{"compound": "Na6Ni3Sn7O20", "space_group": "P-1", "method": "r2SCAN+U", "density [g/cm³]": 5.25, "energy above competing phases [meV/atom]": 27}
{"compound": "VMoF6", "space_group": "R-3", "method": "r2SCAN+U", "density [g/cm³]": 4.11}
{"compound": "YIr2P2", "space_group": "P3121", "method": "r2SCAN", "density [g/cm³]": 9.96, "energy above competing phases [meV/atom]": 68, "cohesive energy [eV/atom]": 6.05, "states at Fermi level [per eV per atom]": 0.66}
{"compound": "CsCrZrF7", "space_group": "Amm2", "method": "r2SCAN+U", "density [g/cm³]": 4.19}